Calculated properties

| crystal | symmetry | system | theory | remark | result |
|---|---|---|---|---|---|
| hydroxylated ($\bar{1}$11) surface of monoclinic HfO$_2$ with 2.3 terminal and 2.3 bridging OH groups per nm² | - | C atom (in C13H17Hf; bonded to 3 H and Hf) of the adsorbed product of the step O-H* + Hf(MeCp)2Me(OMe) → O-Hf(MeCp)2Me* + MeOH, coverage 0.76 per nm² | r2SCAN ΔSCF on r2SCAN+rVV10 geometries | not checked against measurements; the product may have lower forms | core-level C 1s binding-energy shift (relative to C bonded to 3 H and Hf in gaseous Hf(MeCp)2Me(OMe)) -0.11 eV; initial-state part of the C 1s shift (relative to C bonded to 3 H and Hf in gaseous Hf(MeCp)2Me(OMe)) 1.06 eV; final-state (screening) part of the C 1s shift (relative to C bonded to 3 H and Hf in gaseous Hf(MeCp)2Me(OMe)) -1.17 eV |
| OH-terminated α-cristobalite SiO$_2$(101) bearing 4.9 single Si–OH groups per square nanometer | - | C atom (bonded to H, 2 C and Y; one of 12 alike) of intact adsorbed Y(MeCp)3, coverage 0.61 per nm² | PBEsol ΔSCF on r2SCAN+rVV10 geometries | not checked against measurements | core-level C 1s binding-energy shift (relative to C bonded to H, 2 C and Y in gaseous Y(MeCp)3, 1.41, 1.42 and 2.65 Å from its heavy neighbours) -0.40 eV |
| α-Al2O3 | R-3c | C on Al's site next to Cl on O's site, charge +2, atom: C with 3 O at 1.29 to 1.30 Å, part of the defect | HSE06 ΔSCF on r2SCAN geometries | such values missed their lab check | C 1s XPS chemical shift vs. C on the Al site (q = +1) 0.20 eV |
| adsorbate-free Ru (0001) facet | - | C atom (bonded to 3 H and C) of intact adsorbed EtSH, coverage 0.99 per nm² | PBEsol ΔSCF on r2SCAN+rVV10 geometries | not checked against measurements; at best metastable, as a reacted form is lower | core-level C 1s binding-energy shift (relative to C bonded to 3 H and C in gaseous EtSH, after adding the adsorbate-free surface's work function) -0.68 eV |